Calculated properties

According to r2SCAN+rVV10, the reaction [C5H12O2Si]H* + RuO4 → [C5H12O2Si]ORuO2(OH)* at a full inhibitor layer of trimethoxy(propyl)silane (bound by Si(nPr)(OMe)3 + H* → SiC5H13O2* + CH4O; 2.8 per nm²) on a-SiO2 with a surface OH coverage of 4.1 per nm² (1.45 nm² cell) (remark: an unconfirmed saddle; one patch of a glass that a learned potential made; the slab has a lower form) has a d(H–O) of the reacting pair at the TS of 1.13 Å, a d(C–O) of the reacting pair at the TS of 2.62 Å and a d(C–H) of the reacting pair at the TS of 1.45 Å.